Crystal, Space group, Method, Result
rhombohedral cesium tribromogermanate, R3m, r2SCAN+rVV10 shifted to the HSE06 gap, calculated optical absorption onset relative to Eg 0.12 eV; photon energy at which the direct absorption coefficient reaches 10 μm⁻¹ 2.50 eV; direct optical absorption coefficient α at λ = 589 nm 5.7 per μm; maximum theoretical PV efficiency for a 0.5-micrometer-thick absorber (direct absorption only) 28.2 %
C7H17Cl2F3N2O4Pt, P-1, r2SCAN+rVV10, C 2p orbital occupancy per atom 2.6; VBM-referenced center of mass of the occupied C 2p partial DOS -5.51 eV; O 2p orbital occupancy per atom 4.8; VBM-referenced center of mass of the occupied O 2p partial DOS -3.99 eV; Cl 3p orbital occupancy per atom 5.5; VBM-referenced center of mass of the occupied Cl 3p partial DOS -1.85 eV
Mg2Pd3Zn, Cmmm, r2SCAN, imaginary dielectric function ε2 (interband only) at 0.5 eV 40; imaginary dielectric function ε2 (interband only) at 0.75 eV 27; imaginary dielectric function ε2 (interband only) at 1 eV 19; imaginary dielectric function ε2 (interband only) at 1.25 eV 14; imaginary dielectric function ε2 (interband only) at 1.5 eV 12; imaginary dielectric function ε2 (interband only) at 2 eV 9.5
BaPt2Sb, R-3m, r2SCAN+rVV10, elastic constant C11 150 GPa; elastic constant C12 81.3 GPa; elastic constant C13 42.9 GPa; elastic constant C33 100 GPa; elastic constant C44 19.0 GPa; elastic constant C14 -3.1 GPa
CsKSn2Sb2, P3m1, r2SCAN+rVV10, calculated minimum direct band gap 0.53 eV; calculated band gap including spin-orbit coupling 0.38 eV
Ca2RhAgC, P4/mmm, r2SCAN, bare plasma frequency ωpl 4.58 eV; √⟨v_F²⟩ 6.93 ×10⁵ m/s; ρλ 16.7 ×10⁻¹⁶ Ω m²; minimum plasma frequency 2.45 eV; maximum plasma frequency 7.14 eV; ρλ along the most favorable axis 6.97 ×10⁻¹⁶ Ω m²
UPtGe, Imm2, r2SCAN, largest sphere-integrated spin magnetic moment 2.34 Bohr magnetons
Y2MnFeO6, P21/c, r2SCAN+U, bulk modulus B0 179 GPa
Sc6InBi, P4/mmm, r2SCAN, elastic constant C11 95.4 GPa; elastic constant C12 49.8 GPa; elastic constant C13 47.7 GPa; elastic constant C33 97.5 GPa; elastic constant C44 52.5 GPa; elastic constant C66 52.7 GPa
PtZnSi, Pnma, r2SCAN, hyperbolic bandwidth 0.00 eV; average interband dielectric loss factor ε″ over the 800–2500 nm band 28
Pd5Si, C2/m, r2SCAN, Pd 4d projected DOS at the Fermi level (states/eV per Pd atom) 0.46; Si 3p projected DOS at the Fermi level (states/eV per Si atom) 0.27
half-Heusler ScPtSb, F-43m, r2SCAN, Sb 5p orbital occupancy per atom 3.7; VBM-referenced center of mass of the occupied Sb 5p partial DOS -3.82 eV